Compound, Symmetry, System, Theory, Workfunction [eV], experiment
Zr4N3, "I4/mmm, No. 139", "(101) facet, outermost layer ZrN, subsurface ZrN and ZrN", r2SCAN, 2.8, -
ordered Hf0.8Zr0.2N, "I4/m, No. 87", "(100) facet, outermost layer HfN, subsurface HfN and ZrN", r2SCAN, 2.6, -
hcp Dy, -, "(10-10) facet, outermost layer Dy, subsurface Dy", r2SCAN, 3.3, Dy (P63/mmc): work function 3.2 eV
CuSi2P3, "Imm2, No. 44", "(100) facet, outermost layer CuSi2P3, subsurface CuSi2P3", r2SCAN, 5.3, -
Pt5Se4, "P21/c, No. 14", "(001) facet, outermost layer Pt, subsurface 2 Se", r2SCAN, 5.3, -
BaIrAl9, P63/mmc, "(10-10) surface, ending in half a plane of Ba over Al", r2SCAN, 2.5, -
BaPd2P2, "P4/mmm, No. 123", "(100) facet, outermost layer a half-occupied layer of PdP2, subsurface BaPd", r2SCAN, 4.4, -
ScCu2Al, Fm-3m, "(100) surface, ending in 2 Cu over ScAl", r2SCAN, 4.4, -
NdBi, "Fm-3m, No. 225", "(110) facet, outermost layer a half-occupied layer of NdBi, subsurface NdBi", r2SCAN+rVV10, 4.0, -
YPdGe, Imm2, "(010) surface, ending in half a plane of Y over PdGe", r2SCAN, 2.5, -
Ti6O2N, "P-31m, No. 162", "(10-11) facet, outermost layer Ti, subsurface O, Ti and N", r2SCAN, 2.8, -
Cu8O7, "Cm, No. 8", "(100) facet, outermost layer 2 O, subsurface 3 Cu", r2SCAN, 5.4, -